Calculated properties

Ru5Ti3B2(3 1 0) surface [P4/mbm, no. 127] / r2SCAN / surface energy per unit area 2.67 J m-2
Cs2GaAlTi2O8 [P21] / HSE06 / calculated VBM–CBM gap 6.08 eV
Li2Mo3Se4 [P1], neutral Se vacancy, Se-rich / r2SCAN / formation energy 3.53 eV
δ-SnAu / r2SCAN / theoretical density 11.39 g/cc / energy relative to competing phases -33 meV per atom / cohesive energy Ec 3.47 eV per atom / DOS(EF) 0.32 per eV per atom [measured: density = 11.74 g/cm³ (δ, NiAs type)]
AlRu2Fe2Ti2SiH [Pmmm, no. 47] / r2SCAN / G-modulus 135 GPa / modulus of elasticity 332 GPa
Cu2CaBa2Si2 [Immm, no. 71] / r2SCAN+rVV10 / theoretical density 4.44 g/cc / energy relative to competing phases 98 meV per atom / cohesive energy Ec 3.82 eV per atom / DOS(EF) 0.46 per eV per atom
InHfS2 [R3m] / r2SCAN / theoretical density 6.27 g/cc / energy relative to competing phases 70 meV per atom / cohesive energy Ec 4.95 eV per atom / DOS(EF) 0.42 per eV per atom
Ga32NiAs32 [R3m, no. 160] / r2SCAN / E_f -0.42 eV per atom
In3Cd3As2PSe3 [Cm, no. 8], carriers: electrons / HSE06 with spin-orbit coupling where it matters, at 300 K / electron density-of-states effective mass (HSE06) 0.07 mₑ
ordered Co3Ge0.4Si0.6 [I4/mmm, no. 139] / r2SCAN / average volume per atom 10.9 Å3/atom
Zn4Co7Si [Immm, no. 71] / r2SCAN / average volume per atom 11.4 Å3/atom
Ta2O5 [P6/mmm, no. 191] / r2SCAN / theoretical density 5.06 g/cc / energy relative to competing phases 136 meV per atom / cohesive energy Ec 7.26 eV per atom [measured: Ta2O5 (phase not stated): cohesive energy = 7.16 eV per atom (atomization enthalpy at 298 K, from measured heats, thermochemical cycle); Ta2O5 (rhombic): density = 8.2 g/cm³]